{"formula": "gas-phase oxidative addition of NH3 to RhH(PF3)3 to form RhH2(NH2)(PF3)3", "xc": "ωB97X-D3(BJ)", "remark": "a species has a lower, rearranged form; a species is a high-lying triplet, not what would really form", "d(N–H) of the broken bond in the product [Å]": 2.94, "MBO of the broken N–H bond in the product": 0.00, "interatomic distance R(Rh-N) of the newly created bond in the product [Å]": 2.66, "Mayer bond order of the new Rh-N bond in the product": 0.14, "interatomic distance R(Rh-H) of the newly created bond in the product [Å]": 1.61, "Mayer bond order of the new Rh-H bond in the product": 0.85}